First-principles data

cinnabar-type HgO, +1.5% biaxial strain parallel to (0001), zero out-of-plane strain by PBE+D3(BJ) => average nearest-neighbor distance 2.067 angstrom, shortest O nearest-neighbour distance 2.067 angstrom, distance from O to its farthest first-shell neighbor 2.067 angstrom
HfSiCSn [No. 25], at the lattice parameters of GeSiCSn by PBE => average nearest-neighbor distance 2.115 angstrom, mean Hf-site bond distance (CN = 4) 2.670 angstrom
14H-SiC, +3% biaxial strain parallel to (10-10), zero out-of-plane strain by PBEsol => average nearest-neighbor distance 1.909 angstrom, shortest Si nearest-neighbour distance 1.909 angstrom, distance from Si to its farthest first-shell neighbor 1.949 angstrom
ordered VSe1.5Te0.5, 2D form, biaxial in-plane strain ε = +2.4% by PBE => average nearest-neighbor distance 2.559 angstrom, thickness between the outermost atoms 3.399 angstrom, shortest Te nearest-neighbour distance 2.742 angstrom, distance from Te to its farthest first-shell neighbor 2.742 angstrom
fluorite-type LaH2 [No. 225], uniaxially strained by +1.5% along [001], zero transverse strain by PBEsol => average nearest-neighbor distance 2.435 angstrom, shortest H nearest-neighbour distance 2.435 angstrom, distance from H to its farthest first-shell neighbor 2.435 angstrom
In2GeGa2Te5 [R3m], -1.5% biaxial strain in the (0001) plane, other dimensions held by PBEsol => average nearest-neighbor distance 2.935 angstrom, shortest Te nearest-neighbour distance 2.861 angstrom, distance from Te to its farthest first-shell neighbor 3.055 angstrom
Sb2Te3, 2D form, biaxial in-plane strain ε = -2% by PBE => average nearest-neighbor distance 3.033 angstrom, thickness between the outermost atoms 7.555 angstrom, shortest Sb nearest-neighbour distance 2.997 angstrom, distance from Sb to its farthest first-shell neighbor 3.177 angstrom
ScGa2BN4 [No. 6], at the lattice parameters of ScAl2BN4 by PBE => average nearest-neighbor distance 1.769 angstrom, mean Ga-site bond distance (CN = 4) 1.923 angstrom